## intermetallic La6CoIr2 (space group P2_1/c, #14)
r²SCAN results
absolute value of eQV_zz/h at the iridium nucleus: 457 MHz
frequency of the uppermost Ir NQR line: 228 MHz

## intermetallic MgPd4Au (space group Cmmm, #65)
r²SCAN results
absolute value of eQV_zz/h at the gold nucleus: 172 MHz
frequency of the uppermost Au NQR line: 86.8 MHz